Formula & Symmetry & Case & Functional & Remark & Result \\
\hline
orthorhombic TiMo(001) slab & Pmmn & 8.9 Å thick layer & PET-OMat-S (machine-learned potential) & - & γ$_{surf}$ 1.78 J m⁻² \\
Nb3In & Pm-3n & Al substituting for In, 1 in 8 & MACE-MPA-0 (machine-learned potential) & - & energy of substitution -0.90 eV \\
Zr8Ga4CN3 & P-3m1 & neutral Ga vacancy (site 2 of 2), 48-atom cell, from the pure elements & r²SCAN & - & ΔE$_{f}$ 2.80 eV \\
HfCu2Si2 & I4/mmm & Zn substituting for Si, 1 in 10 & AM05 & doubtful: it includes the strain energy of another functional's geometry & energy of substitution 0.06 eV \\
monoclinic Y$_{2}$Hf$_{2}$N$_{3}$(001) slab & C2/m & 5.5 Å thick layer & LDA & - & vacuum work function 3.19 eV \\
Ni3Sn & P63/mmc & Au substituting for Sn, 1 in 6 & vdW-DF3-opt2 & - & energy of substitution 1.12 eV \\
monoclinic In$_{7}$P$_{3}$AsSb$_{3}$ & Cm & P$_{In}$ (q = 0) (site 6 of 7), pure-element reservoirs, 42-atom supercell & r²SCAN & - & ΔE$_{f}$ 2.58 eV \\
tetragonal Sr$_{4}$In$_{2}$Au$_{6}$Sn$_{7}$Ge & I-42m & - & HSE & - & E$_{form}$ -0.51 eV atom⁻¹ \\